Calculated properties

triclinic CoSc9Al2Ta3Nb9O48(010) surface (space group P1, triclinic) (on: anion) was studied in r2SCAN, where its anion-site hydrogen adsorption energy ΔE_ads equals -1.52 eV.
orthorhombic Nd8V7SiO32(120) surface (space group I222, orthorhombic) (on: anion) was studied in r2SCAN, where its anion-site hydrogen adsorption energy ΔE_ads equals -2.98 eV.
Within r2SCAN, monoclinic PbHfO4(010) surface (space group P2/c, monoclinic) (on: anion) is found to have an anion-site hydrogen adsorption energy ΔE_ads of -1.70 eV.
Within r²SCAN+U, orthorhombic V2MoO8(010) surface (space group Pmn21, orthorhombic) (on: anion) is found to have an anion-site hydrogen adsorption energy ΔE_ads of -1.12 eV.
tetragonal Sc2CrO6(103) surface (space group I-42m, tetragonal) (on: anion) was studied in r2SCAN, where its anion-site hydrogen adsorption energy ΔE_ads equals -0.54 eV.
Within r²SCAN+U, orthorhombic Cr2MoO6(130) surface (space group Pbcn, orthorhombic) (on: anion) is found to have an anion-site hydrogen adsorption energy ΔE_ads of -1.55 eV.
Within r²SCAN+U, the (100) surface of V7SiO20 (space group P-1) (on: anion) is found to have an anion-site hydrogen adsorption energy ΔE_ads of -3.05 eV.
brannerite CeTi2O6(20-1) surface (on: anion) was studied in r2SCAN, where its anion-site hydrogen adsorption energy ΔE_ads equals -0.99 eV.
orthorhombic Ni3O4(201) surface (space group Cmmm, orthorhombic) (on: anion) was studied in r²SCAN+U, where its anion-site hydrogen adsorption energy ΔE_ads equals -2.04 eV.
Within r²SCAN+U, tetragonal Lu6FeV5O24(110) surface (space group I-4m2, tetragonal) (on: anion) is found to have an anion-site hydrogen adsorption energy ΔE_ads of -2.35 eV.